First-principles data

Within MS2, ordered TaPtS$_{0.5}$Se$_{3.5}$ (Pm) is found to have a density of states within about 0.4 eV of the Fermi level of 0.341 states/eV per atom.